[SevenNet-l3i5 (machine-learned potential)] CdNa₂Br₄ in Cmmm: bulk modulus B_0 = 15 GPa